We ran DFT (PBE) on Pd2MgGd (Fm-3m, #225) and found that its mass density is 8.29 g/cm^3, its E_hull (compound itself excluded from the hull) is 41 meV/atom, its crystal binding energy relative to isolated atoms is 3.91 eV per atom and its density of states at the Fermi energy is 0.51 per eV per atom.

When MnBr2 (I-42d) is calculated with r²SCAN+U+rVV10, the mass density is 3.86 g/cm^3. Measurements on MnBr2 (P-3m1) find a density of 4.38 g/cm³ (given as specific gravity).

When WNb2BC (Cmcm, #63) is calculated with DFT (r2SCAN), the mass density is 10.41 g/cm^3, the E_hull (compound itself excluded from the hull) is 68 meV/atom, the crystal binding energy relative to isolated atoms is 7.47 eV per atom and the density of states at the Fermi energy is 0.35 per eV per atom.

We ran r²SCAN+U on CuNiTe2O6 (P21/c, #14) and found that its mass density is 6.58 g/cm^3.

We ran DFT (r2SCAN) on cerussite (lead(II) carbonate) (Pnma, #62) and found that its mass density is 6.58 g/cm^3, its E_hull (compound itself excluded from the hull) is -75 meV/atom and its crystal binding energy relative to isolated atoms is 5.28 eV per atom. Experiment gives PbCO3 (Pnma) a density of 6.6 g/cm³ (cerussite, specific gravity) and a cohesive energy of 2358.3 kJ/mol (standard enthalpy of atomisation at 298 K).

When TiNb2 (P4/nmm) is calculated with DFT (PBE), the mass density is 7.26 g/cm^3, the E_hull (compound itself excluded from the hull) is 32 meV/atom, the crystal binding energy relative to isolated atoms is 6.39 eV per atom and the density of states at the Fermi energy is 1.82 per eV per atom.

We ran r²SCAN+D4 on H2SeO3 (P212121, #19) and found that its mass density is 3.21 g/cm^3 and its E_hull (compound itself excluded from the hull) is -8 meV/atom. When it is measured, the density is 3 g/cm³ (288 K).

When Ba2LaNbO6 (Fm-3m) is calculated with DFT (r2SCAN), the mass density is 6.08 g/cm^3 and the crystal binding energy relative to isolated atoms is 6.42 eV per atom.

When Y2C2Te (C2/m, #12) is calculated with DFT (r2SCAN), the mass density is 5.49 g/cm^3, the E_hull (compound itself excluded from the hull) is -49 meV/atom and the density of states at the Fermi energy is 0.36 per eV per atom.

We ran r²SCAN+rVV10 on Mg3GeSe4 (I4/mmm, #139) and found that its mass density is 4.61 g/cm^3, its E_hull (compound itself excluded from the hull) is 40 meV/atom and its crystal binding energy relative to isolated atoms is 3.67 eV per atom.

We ran DFT (r2SCAN) on CeAuAl3 (I4mm) and found that its mass density is 6.81 g/cm^3, its E_hull (compound itself excluded from the hull) is -63 meV/atom, its crystal binding energy relative to isolated atoms is 4.31 eV per atom and its density of states at the Fermi energy is 0.29 per eV per atom.

When barium tetrafluoroborate (Ba(BF4)2) (C2/m, #12) is calculated with DFT (r2SCAN), the mass density is 3.72 g/cm^3, the E_hull (compound itself excluded from the hull) is -83 meV/atom and the crystal binding energy relative to isolated atoms is 5.41 eV per atom.

We ran DFT (r2SCAN) on TcRePb2O6 (Imma, #74) and found that its mass density is 9.37 g/cm^3, its E_hull (compound itself excluded from the hull) is 15 meV/atom, its crystal binding energy relative to isolated atoms is 5.13 eV per atom and its density of states at the Fermi energy is 0.16 per eV per atom.

When MnCuKTe2 (P4/nmm, #129) is calculated with DFT (r2SCAN), the mass density is 4.87 g/cm^3, the E_hull (compound itself excluded from the hull) is 87 meV/atom, the crystal binding energy relative to isolated atoms is 3.13 eV per atom and the density of states at the Fermi energy is 0.44 per eV per atom.

When Zn2SrAs2 (P-3m1, #164) is calculated with DFT (PBE), the mass density is 5.33 g/cm^3, the E_hull (compound itself excluded from the hull) is -78 meV/atom and the crystal binding energy relative to isolated atoms is 2.62 eV per atom.

We ran r²SCAN+rVV10 on Tl2C6S (P-3m1, #164) and found that its mass density is 5.36 g/cm^3, its E_hull (compound itself excluded from the hull) is 34 meV/atom, its crystal binding energy relative to isolated atoms is 6.11 eV per atom and its density of states at the Fermi energy is 0.02 per eV per atom.

When YLiSiSe4 (Ama2, #40) is calculated with r²SCAN+rVV10, the mass density is 4.51 g/cm^3, the E_hull (compound itself excluded from the hull) is 24 meV/atom and the crystal binding energy relative to isolated atoms is 4.40 eV per atom.

When Pt2GdGe2 (I4/mmm, #139) is calculated with DFT (r2SCAN), the mass density is 12.32 g/cm^3, the E_hull (compound itself excluded from the hull) is 95 meV/atom, the crystal binding energy relative to isolated atoms is 5.48 eV per atom and the density of states at the Fermi energy is 0.54 per eV per atom.

We ran r²SCAN+rVV10 on LiOH·3H2O (Cm, #8) and found that its mass density is 1.36 g/cm^3, its E_hull (compound itself excluded from the hull) is 34 meV/atom and its crystal binding energy relative to isolated atoms is 3.64 eV per atom.

We ran r²SCAN+rVV10 on NdLiSb2 (P4/nmm, #129) and found that its mass density is 6.42 g/cm^3, its E_hull (compound itself excluded from the hull) is -26 meV/atom and its density of states at the Fermi energy is 0.20 per eV per atom.

We ran r²SCAN+U on BaCoTe2O6 (P21, #4) and found that its mass density is 5.48 g/cm^3.

When Bi3IrRh2Zr3 (Imm2, #44) is calculated with r²SCAN+rVV10, the mass density is 10.98 g/cm^3, the E_hull (compound itself excluded from the hull) is 0 meV/atom and the crystal binding energy relative to isolated atoms is 5.80 eV per atom.

When Mo2Y5O12 (C2/m, #12) is calculated with DFT (PBE), the mass density is 5.41 g/cm^3, the E_hull (compound itself excluded from the hull) is -21 meV/atom and the crystal binding energy relative to isolated atoms is 6.82 eV per atom.

We ran DFT (r2SCAN) on Fe2Ag7O2Cl9 (I4/mmm, #139) and found that its mass density is 4.87 g/cm^3, its crystal binding energy relative to isolated atoms is 3.20 eV per atom and its density of states at the Fermi energy is 0.245 per eV per atom.

We ran DFT (PBE) on ErRh2Si (I41/amd) (no spin) and found that its mass density is 9.46 g/cm^3 and its density of states at the Fermi energy is 0.41 per eV per atom.

When A15 AlV3 is calculated with DFT (r2SCAN), the mass density is 5.26 g/cm^3, the crystal binding energy relative to isolated atoms is 4.58 eV per atom and the density of states at the Fermi energy is 0.90 per eV per atom.

When ScBa2KTe4 (Cmmm, #65) is calculated with DFT (r2SCAN), the mass density is 4.61 g/cm^3, the E_hull (compound itself excluded from the hull) is 74 meV/atom and the crystal binding energy relative to isolated atoms is 3.98 eV per atom.

When rubidium fluoroborate (RbBF4) (R3m, #160) is calculated with DFT (r2SCAN), the mass density is 3.06 g/cm^3, the E_hull (compound itself excluded from the hull) is 23 meV/atom and the crystal binding energy relative to isolated atoms is 4.97 eV per atom.

When BiLi2O3 (C2, #5) is calculated with DFT (r2SCAN), the mass density is 6.61 g/cm^3, the E_hull (compound itself excluded from the hull) is 49 meV/atom and the crystal binding energy relative to isolated atoms is 3.93 eV per atom.

When LaMnSiH (P4/nmm) is calculated with DFT (r2SCAN), the mass density is 5.36 g/cm^3, the E_hull (compound itself excluded from the hull) is -36 meV/atom, the crystal binding energy relative to isolated atoms is 4.25 eV per atom and the density of states at the Fermi energy is 0.02 per eV per atom.

We ran r²SCAN+rVV10 on Cs2FeSbSe5 (C2/m) and found that its mass density is 4.39 g/cm^3, its E_hull (compound itself excluded from the hull) is 82 meV/atom and its crystal binding energy relative to isolated atoms is 3.27 eV per atom.

We ran DFT (PBE) on FeCrB2O6 (R-3, #148) and found that its mass density is 4.16 g/cm^3, its E_hull (compound itself excluded from the hull) is 22 meV/atom and its crystal binding energy relative to isolated atoms is 6.00 eV per atom.